At the PET-MAD-S 1.6 (machine-learned potential) level, hexagonal YZrCu<sub>2</sub>Ge<sub>2</sub> (#187) shows an enthalpy of formation of -0.69 eV atom⁻¹.
At the r²SCAN level, triclinic AlPOTe<sub>2</sub>Se (#1) shows an enthalpy of formation of -0.75 eV atom⁻¹.
According to WC, tetragonal Mg<sub>2</sub>ZrRh<sub>4</sub>In (#123) (remark: doubtful: it includes the strain energy of another functional's geometry) has an enthalpy of formation of -0.68 eV atom⁻¹.
According to GGA-PBEsol, tetragonal CaAl<sub>2</sub>Ga<sub>4</sub> (#139) has an enthalpy of formation of -0.18 eV atom⁻¹.
According to MACE-MPA-0 (machine-learned potential), trigonal HfMo<sub>2</sub>Si<sub>2</sub>C<sub>5</sub> (#156) has an enthalpy of formation of 0.10 eV atom⁻¹.
According to r2SCAN+D3(BJ)-ATM, triclinic BaAl<sub>2</sub>SiSe<sub>6</sub> (#1) (remark: doubtful: it includes the strain energy of another functional's geometry) has an enthalpy of formation of -1.21 eV atom⁻¹.
According to HSE, LiH2PO3S (Cm) has an enthalpy of formation of -1.54 eV atom⁻¹.
According to GGA-PBEsol, SrScZn2Ga2 (P-3m1) has an enthalpy of formation of -0.50 eV atom⁻¹.